outward diffusion of C at the stepped Mo(321) surface, 1.8 C atoms/nm², from its most stable site 2.15 to 4.3 Å deep to that up to 2.15 Å deep; rev-vdW-DF2; overall barrier (without zero-point energy) 1.47 eV; zero-point correction to the barrier -0.04 eV; rate prefactor (300 °C) 8.6e+12 s⁻¹